DFT results

We ran DFT-LDA on NiAs-type TiAs (space group P6_3/mmc, No. 194) (optimized from the NiAs prototype) and found that its mean atomic volume is 16.7 Å³/atom.

We ran PET-OMat-S (machine-learned potential) on InGaN2 (space group Cm) and found that its mean atomic volume is 13.8 Å³/atom.